Computed values

- Ti-Ta-Mo compound TiTa2Mo5 (space group I4/mmm), -0.8% [110] uniaxial strain: PET-MAD-S 1.6 (machine-learned potential) volume 16 A^3/atom
- ZrSiSe4 (space group I4_1/a): GGA-PBEsol average DOS within approximately ±0.4 eV of the Fermi level 0.198 states/eV per atom
- B8 beryllium selenide, under 6 GPa pressure: GLLB-SC calculated Eg (direct) 3.318 eV [observed: BeSe (zincblende, F-43m) at ambient pressure: smallest direct gap 5.5 eV (direct gap at zone centre)]
- Nb-Mo-Co compound NbMo3Co3 (space group P-6m2), -2.25% axial strain along [11-20] at fixed cross-section: PET-OMat-S (machine-learned potential) E(ε) − E(0) 8.797 meV atom⁻¹, uniaxial normal stress (compression negative) -9.478 GPa